First-principles data

When Y6Zn5Sn in #71 is calculated with r2SCAN, the dNN(Y–Zn) is 3.00 Å and the dNN(Y–Sn) is 3.16 Å.

When Ru5Ir3 in Cmmm is calculated with r2SCAN, the dNN(Ru–Ir) is 2.68 Å and the shortest Ru–Ru distance is 2.68 Å.

We ran r2SCAN on Mg4Ag2Au in #166 and found that its dNN(Mg–Ag) is 2.78 Å and its dNN(Mg–Au) is 2.83 Å.

When K2Cu3InF12 in #12 is calculated with r2SCAN, the dNN(Cu–F) is 1.87 Å, the dNN(In–F) is 2.01 Å and the dNN(K–F) is 2.57 Å.

When La4Re6O19 in #197 is calculated with r2SCAN, the dNN(Re–O) is 1.98 Å and the dNN(La–O) is 2.49 Å.

We ran r2SCAN+rVV10 on Rb2HoTmS4 in P2/m and found that its dNN(Tm–S) is 2.72 Å, its dNN(Ho–S) is 2.74 Å and its dNN(Rb–S) is 3.28 Å.

We ran r2SCAN+rVV10 on Cs2GaAcI6 in C2/m and found that its dNN(Ga–I) is 3.18 Å, its dNN(Ac–I) is 3.24 Å and its dNN(Cs–I) is 3.80 Å.

We ran r2SCAN on Ta3V8Mo in P3m1 and found that its shortest V–V distance is 2.48 Å, its dNN(V–Mo) is 2.86 Å and its dNN(Ta–V) is 2.87 Å.

We ran r2SCAN on VFeBeGa in F-43m and found that its dNN(Fe–Ga) is 2.45 Å, its dNN(V–Be) is 2.45 Å and its dNN(V–Fe) is 2.45 Å.

When YNb2O6 in #12 is calculated with r2SCAN, the dNN(Nb–O) is 1.87 Å and the dNN(Y–O) is 2.27 Å.

When Mn4AlSiC2 in #187 is calculated with r2SCAN, the dNN(Mn–C) is 1.96 Å, the dNN(Mn–Si) is 2.51 Å and the dNN(Mn–Al) is 2.67 Å.

We ran r2SCAN+U+rVV10 on Fr3MoCl6 in P-31c and found that its dNN(Mo–Cl) is 2.49 Å and its dNN(Fr–Cl) is 3.44 Å.